DFT results

## CeSc3In4(BO3)8(10-14) surface [R-3, #148]
r2SCAN results
remark: may be polar
E_surf: 1.13 J m-2

## Ba4TaN4 [C2/c, #15]
r2SCAN results
V/N: 22.6 Å³ per atom

## NiTc2O8 [P-3m1]
r2SCAN+U+rVV10 results
E_f: -1.49 eV/atom

## NaLi3Mg4Sb4O16 [C2, #5]
r2SCAN results
E_f: -2.14 eV/atom